{"compound": "In₃Te₂SeS", "space_group": "P-1, No. 2", "method": "TM", "average DOS within approximately ±0.4 eV of the Fermi level [states/eV per atom]": 0.241}
{"compound": "Ir₃B₂", "space_group": "Fdd2, No. 43", "system": "Heᵢ⁰ center, supercell of 30 atoms", "method": "r2SCAN meta-GGA", "average DOS within approximately ±0.4 eV of the Fermi level [states/eV per atom]": 0.502}
{"compound": "TiZn₃(0001) surface", "space_group": "P6₃/mmc, No. 194", "system": "film thickness 8.5 Å", "method": "DFT-LDA", "average DOS within approximately ±0.2 eV of the Fermi level [states/eV per atom]": 0.910}
{"compound": "Pd₆Au₃In₂Sb(001) surface", "space_group": "Immm, No. 71", "system": "film thickness 19.3 Å", "method": "r2SCAN meta-GGA", "γ_surf [J m⁻²]": 1.21}